We ran PBEsol on interstitial silver (Ag(i)) diffusion in sinoite (Si2N2O) (path: the lowest for long-range travel along one line, charge 0) (remark: the supercell may bias an open shell's anisotropy; not checked against measurements) and found that its rate of change of the diffusion barrier with equibiaxial tensile strain in the (001) plane is -54 meV/% and its strain derivative of the migration barrier for uniaxial stress along [100] (tensile strain positive) is -6 meV/%.